According to r2SCAN+rVV10, monoclinic Ga4 Hg1 Sb4 Te1 (Cm) has a D_calc of 6.14 g/cc, a decomposition energy (negative if stable) of 15 meV per atom and a cohesive energy of 2.85 eV atom⁻¹.
According to r2SCAN+rVV10, triclinic Sb1 Se4 Te1 (P-1) has a D_calc of 5.68 g/cc, a decomposition energy (negative if stable) of 88 meV per atom and a cohesive energy of 2.72 eV atom⁻¹.
At the r2SCAN level, orthorhombic Cu2 Te2 Y7 (Imm2) shows a D_calc of 5.56 g/cc, a decomposition energy (negative if stable) of -5 meV per atom, a cohesive energy of 4.42 eV atom⁻¹ and an electronic DOS g(E_F) of 0.64 per eV per atom.
According to r2SCAN, rhombohedral Ag4 Rb1 Sb2 (R-3m) (spin polarisation off) has a D_calc of 6.87 g/cc, a cohesive energy of 2.65 eV atom⁻¹ and an electronic DOS g(E_F) of 0.26 per eV per atom.
According to r2SCAN+rVV10, In3BiSe (P21/m) has a D_calc of 7.01 g/cc, a decomposition energy (negative if stable) of 61 meV per atom, a cohesive energy of 2.85 eV atom⁻¹ and an electronic DOS g(E_F) of 0.01 per eV per atom.
At the r2SCAN+rVV10 level, rhombohedral Hg2 In2 Te1 (R-3m) shows a D_calc of 8.92 g/cc, a decomposition energy (negative if stable) of 18 meV per atom, a cohesive energy of 2.01 eV atom⁻¹ and an electronic DOS g(E_F) of 0.29 per eV per atom.
At the r2SCAN+rVV10 level, triclinic As8 Cd7 Nb1 Sb8 Sn8 (P1) shows a D_calc of 5.68 g/cc, a decomposition energy (negative if stable) of 99 meV per atom, a cohesive energy of 2.89 eV atom⁻¹ and an electronic DOS g(E_F) of 0.13 per eV per atom.
According to r2SCAN, tetragonal O6 Rh2 U1 (P4_2/mnm) has a D_calc of 8.43 g/cc, a decomposition energy (negative if stable) of -43 meV per atom and a cohesive energy of 5.70 eV atom⁻¹.
At the r2SCAN+rVV10 level, hexagonal Eu2 Y1 (P6_3/mmc) shows a D_calc of 5.84 g/cc, a decomposition energy (negative if stable) of 26 meV per atom, a cohesive energy of 3.02 eV atom⁻¹ and an electronic DOS g(E_F) of 1.01 per eV per atom.
At the r2SCAN level, hexagonal Ca2 Te1 Zn2 (P-6m2) (spin polarisation off) shows a D_calc of 4.22 g/cc, a cohesive energy of 2.70 eV atom⁻¹ and an electronic DOS g(E_F) of 0.626 per eV per atom.
According to r2SCAN+rVV10, monoclinic ordered HfSe1.5S1.5 (Pm) has a D_calc of 6.39 g/cc, a decomposition energy (negative if stable) of 63 meV per atom and a cohesive energy of 5.09 eV atom⁻¹.
According to r2SCAN, cubic Ga1 Mn1 V6 (Pm-3) has a D_calc of 6.78 g/cc, a decomposition energy (negative if stable) of 27 meV per atom, a cohesive energy of 4.43 eV atom⁻¹ and an electronic DOS g(E_F) of 0.55 per eV per atom.
At the r2SCAN level, hexagonal Ag1 As7 C8 Ta16 (P-6m2) shows a D_calc of 13.20 g/cc, a decomposition energy (negative if stable) of 57 meV per atom, a cohesive energy of 7.20 eV atom⁻¹ and an electronic DOS g(E_F) of 0.31 per eV per atom.
According to r2SCAN+rVV10, monoclinic Bi3 In1 S6 (P2_1/m) has a D_calc of 6.21 g/cc, a decomposition energy (negative if stable) of 56 meV per atom and a cohesive energy of 3.36 eV atom⁻¹.
According to r2SCAN, β-Hf2O(PO4)2 has a D_calc of 5.50 g/cc, a decomposition energy (negative if stable) of 5 meV per atom and a cohesive energy of 6.58 eV atom⁻¹.
At the r2SCAN+rVV10 level, Hf2TcIn (Fm-3m) shows a D_calc of 12.43 g/cc, a decomposition energy (negative if stable) of 183 meV per atom, a cohesive energy of 5.95 eV atom⁻¹ and an electronic DOS g(E_F) of 0.43 per eV per atom.
At the r2SCAN level, tetragonal As1 O4 Tb1 (I4_1/amd) shows a D_calc of 6.23 g/cc and a decomposition energy (negative if stable) of -236 meV per atom.
At the r2SCAN level, HoCu4Cd (F-43m) shows a D_calc of 9.78 g/cc, a decomposition energy (negative if stable) of -60 meV per atom and an electronic DOS g(E_F) of 0.43 per eV per atom.
According to r2SCAN, monoclinic C3 Fe2 Sc2 (C2/m) has a D_calc of 4.92 g/cc, a decomposition energy (negative if stable) of 85 meV per atom, a cohesive energy of 6.04 eV atom⁻¹ and an electronic DOS g(E_F) of 0.24 per eV per atom.
At the r2SCAN level, tetragonal Co5 Ga2 Mn1 (I4/mmm) shows a D_calc of 8.74 g/cc, a decomposition energy (negative if stable) of 28 meV per atom, a cohesive energy of 4.21 eV atom⁻¹ and an electronic DOS g(E_F) of 0.27 per eV per atom.
According to r2SCAN, cubic Ge1 Ru1 V2 (F-43m) has a D_calc of 8.43 g/cc, a decomposition energy (negative if stable) of 80 meV per atom, a cohesive energy of 5.26 eV atom⁻¹ and an electronic DOS g(E_F) of 0.60 per eV per atom.
At the r2SCAN+rVV10 level, α-NaVO3 shows a D_calc of 3.01 g/cc, a decomposition energy (negative if stable) of -38 meV per atom and a cohesive energy of 5.44 eV atom⁻¹. Measurements on it find a density of 2.91 g/cm³ (α, monoclinic, single crystal, directly measured).
According to r2SCAN, tau-Sc2Ni21B6 has a D_calc of 8.04 g/cc, a decomposition energy (negative if stable) of -12 meV per atom, a cohesive energy of 5.29 eV atom⁻¹ and an electronic DOS g(E_F) of 0.51 per eV per atom.
According to r2SCAN, cubic Ba1 W31 (Fm-3m) has a D_calc of 18.73 g/cc, a decomposition energy (negative if stable) of 238 meV per atom, a cohesive energy of 7.54 eV atom⁻¹ and an electronic DOS g(E_F) of 0.39 per eV per atom.